Calculations on La on Zr's site next to interstitial H in HfZrO4 in Pc (polar orthorhombic phase, Hf and Zr in alternate (001) planes, charge -2, C1 symmetry) with HSE06 at r2SCAN's lattice yield a H–Hf bond length at the defect (96-site supercell, single k-point) of 2.052 angstrom.